Calculated properties

crystal & space group & theory & remark & result & experiment \\
\hline
AgRuTaO5 & No. 14 & DFT-r2SCAN & - & mass density 8.33 g/cm³; formation energy with respect to competing phases 54 meV per atom; E_coh 5.70 eV per atom; DOS at the Fermi level 0.12 per eV per atom & - \\
Ni3RuSb3 & Cc & r2SCAN+rVV10 & - & ΔEf -0.17 eV per atom & - \\
SnWSe5 & P63mc & r2SCAN+rVV10 & - & total magnetic moment per atom 0.00 μB per atom & - \\
Th4AuAs3 & I4/mmm & r2SCAN+rVV10 & - & ΔEf -1.34 eV per atom & - \\
La2MoO5 & No. 83 & DFT-r2SCAN & - & K0 140 GPa & - \\
NiPdAs & No. 129 & DFT-r2SCAN & the crystal is unstable & exothermicity of reaction with solid S 1.15 eV per S atom & - \\
Fe23O25 & P-1 & r2SCAN+U & - & G 68 GPa; Young's modulus (Y) 179 GPa & Fe0.92O (alloy, wüstite, Fm-3m): shear modulus 46.1 GPa (single crystal, 298 K, Hill average from single-crystal moduli) \\
Li2MgCdHfO5 & No. 5 & DFT-r2SCAN & - & electronic contribution to the dielectric constant from r2SCAN 3.70 & - \\